Calculated properties

tetragonal YCuPO in #129 was studied in DFT-r2SCAN, where its electric field gradient V_zz at Y equals 6.90 ×10²¹ V/m², its Y quadrupolar asymmetry parameter η_Q equals 0.00, its electric field gradient V_zz at Cu equals 0.93 ×10²¹ V/m², its Cu quadrupolar asymmetry parameter η_Q equals 0.00, its Cu quadrupolar coupling constant C_Q (absolute value) equals 4.93 MHz and its highest ν_NQR(Cu) equals 2.46 MHz.